Simulation summary

* orthorhombic ordered Ba0.25Sr0.75O (space group No. 65): mBEEF (remark: doubtful) electron effective mass 0.56 electron masses
* monoclinic Pb2Sn6Se7S (space group No. 8), +2% biaxial strain in the (010) plane: mBJ electron effective mass 0.23 electron masses
* CO2 (space group Pnma): LDA electron effective mass 1.07 electron masses
* monoclinic Rb2KI3Br6 (space group No. 12): PBEsol electron effective mass 0.73 electron masses